According to GGA-PBEsol, TlLuPo2 in R-3m has a volume of 34.2 Å³ per atom.
At the GGA-PBEsol level, InZnAl4Ga2Co6 in C2/m shows a volume of 13.2 Å³ per atom.
According to SG4, K2NaGaH6 in Fm-3m has a volume of 13.0 Å³ per atom.
According to MACE-MPA-0 (machine-learned potential), MnNi5Ga2 in Fmmm (remark: doubtful: it relaxed to a cell whose proportions differ from the given one's by over 8%) has a volume of 12.0 Å³ per atom.
According to GGA-PBEsol, Tl2Cu2SnSe4 in Fmm2 has a volume of 23.7 Å³ per atom.
At the GGA-PBEsol level, AgLa2F8 in C2/m shows a volume of 16.7 Å³ per atom.
According to SevenNet-0 (machine-learned potential), Ba2CaLa3Ge3Sn3 in C2 has a volume of 32.0 Å³ per atom.
At the GGA-PBEsol level, ScRu2As2 in Fmmm shows a volume of 16.5 Å³ per atom.
According to GGA-PBEsol, Co2Sb3 in R-3c has a volume of 18.7 Å³ per atom.
At the HSE level, NbZrNO3 in P2_1 shows a volume of 11.2 Å³ per atom.
According to BEEF-vdW, V2Te3 in R-3 (remark: not the ground state) has a volume of 25.6 Å³ per atom.
At the r²SCAN level, W2NbTa in Fm-3m shows a volume of 16.8 Å³ per atom.